Computed values

Task: estimate the r2SCAN result for Zn(Ga) in chalcopyrite CuGaSe2 (1 of 8 replaced) (remark: doubtful: it includes the strain energy of another functional's geometry).
Answer: ΔE_sub 0.18 eV

Q: What does PET-MAD-S 1.6 (machine-learned potential) give for Cd substituting for Mg in Mg2Sc (P63/mmc) (1 in 16)?
A: The ΔE_sub is -0.33 eV.

Task: estimate the optB88-vdW result for Cu(Ag) in rhombohedral AgAu (No. 166) (1 of 16 replaced) (remark: doubtful: it includes the strain energy of another functional's geometry).
Answer: ΔE_sub 0.31 eV

Task: estimate the r2SCAN+rVV10 result for Au(Sn) (3-fold site) in monoclinic Sn2SiS4 (No. 14) (1 of 8 replaced) (remark: doubtful: it includes the strain energy of another functional's geometry).
Answer: ΔE_sub 2.26 eV

Task: estimate the r2SCAN result for Sn(In) (site 1 of 2) in tetragonal In3GaAl2Sb6 (No. 115) (1 of 6 replaced) (remark: doubtful).
Answer: ΔE_sub 1.09 eV

Q: What does r2SCAN give for Cd(In) (site 1 of 2) in monoclinic Sc4In3N7 (No. 12) (1 of 6 replaced)?
A: The ΔE_sub is 1.88 eV.

Task: estimate the SevenNet-l3i5 (machine-learned potential) result for N(O) (site 2 of 4) in monoclinic Ca2GeO4 (No. 14) (1 of 16 replaced).
Answer: ΔE_sub 5.25 eV

Task: estimate the r2SCAN result for Ge(As) in monoclinic Al3N2As (No. 8) (1 of 5 replaced) (remark: doubtful: it includes the strain energy of another functional's geometry).
Answer: ΔE_sub 0.40 eV

Task: estimate the PBE result for Sb(Si) (5-fold site) in monoclinic CaIn2Si2 (No. 3) (1 of 12 replaced) (remark: doubtful: it includes the strain energy of another functional's geometry).
Answer: ΔE_sub -0.60 eV

Q: What does PBE give for vanadium replacing Ti (site 3 of 3) in monoclinic HfTi3C2N2 (No. 6) (1 of 12 replaced)?
A: The ΔE_sub is 1.24 eV.

Q: What does SevenNet-l3i5 (machine-learned potential) give for S(P) (next to 4 Ga) in trigonal InGa2P2As (No. 156) (1 of 8 replaced)?
A: The ΔE_sub is -0.33 eV.

Q: What does PBEsol give for Ga(Si) (next to 1 Ge and 3 Si) in rhombohedral SiGe (No. 160) (in-plane biaxial strain of +0.5%, (0001) orientation (pseudocubic {111}), 1-in-16 substitution) (remark: doubtful)?
A: The ΔE_sub is 0.26 eV.

Q: What does PBE give for As(Ge) in triclinic GeSi5 (No. 2) (1 of 4 replaced) (remark: doubtful)?
A: The ΔE_sub is 0.34 eV.

Q: What does SevenNet-l3i5 (machine-learned potential) give for Cl(Te) in rock-salt LaTe (1 of 16 replaced)?
A: The ΔE_sub is 0.11 eV.

Task: estimate the PBEsol result for Pd(Cu) in hexagonal CoCu (No. 194) (1 of 18 replaced).
Answer: ΔE_sub -0.06 eV

Q: What does MACE-MPA-0 (machine-learned potential) give for Pd(Co) in tetragonal YCo2B2 (No. 139) (1 of 10 replaced)?
A: The ΔE_sub is 0.96 eV.